Calculated properties

L10 AuAg in P4/mmm, (110) surface, 4.1 Å film by DFT (PBE) (remark: doubtful) → shortest distance between two atoms 2.860 Å
β-Y2Si2O7 in C2/m by DFT (PBEsol) → shortest distance between two atoms 1.640 Å
LiPS3 in C2/m by DFT (PBE) → shortest distance between two atoms 1.997 Å
MnPd4Zn in P21/m by DFT (PBE) (remark: not the ground state) → shortest distance between two atoms 2.600 Å
monoclinic Hf₅N₆Zr in C2/m by DFT (r2SCAN) → shortest distance between two atoms 2.223 Å
monoclinic AgBr₃Li₂ in C2/m by DFT (PBE) → shortest distance between two atoms 2.749 Å
monoclinic ordered Mg₀.₂Zn₀.₈O in C2/m by DFT (r2SCAN) → shortest distance between two atoms 2.106 Å
monoclinic ordered Hf₀.₆Ti₀.₄N in C2/m by DFT (PBE) → shortest distance between two atoms 2.134 Å
monoclinic FeS₂Se₂Ti₂ in C2/m by DFT (PBEsol) → shortest distance between two atoms 2.284 Å
TiO2(B) in C2/m by DFT-LDA → shortest distance between two atoms 1.758 Å
monoclinic Bi₃S₃SbTe₃ in Cm by DFT (PBEsol) → shortest distance between two atoms 2.607 Å
monoclinic ordered W₀.₅Mo₀.₅ in C2/m by DFT (r2SCAN) → shortest distance between two atoms 2.730 Å